First-principles data

We ran DFT-LDA on TiWHf2O8 in No. 12 (+1.6% (010) biaxial strain, out-of-plane dimension fixed) (remark: doubtful) and found that its DOS near EF (about ±0.4 eV) is 0.539 states/eV per atom.
We ran DFT (PBEsol) on orthorhombic LaTiO3 in Pnma (-1.5% biaxial strain in the (001) plane) (remark: doubtful: the average over energy may be far from the value at the Fermi level itself, and can even change the other way) and found that its DOS near EF (about ±0.4 eV) is 0.427 states/eV per atom.